With r²SCAN+rVV10, we obtain for a neutral Te atom on As's site in clean GaAs(111)A-2×2 (1.66 nm² cell) a Bader charge of the Te atom (in the second atomic layer (a fourfold site)) of -0.58 e, a Bader charge of the Te atom (in the second atomic layer (a threefold site)) of -0.42 e, an atoms-in-molecules charge of Te, fourth atomic layer of -0.59 e and a net atomic charge of Te from Bader analysis, sixth layer of -0.56 e.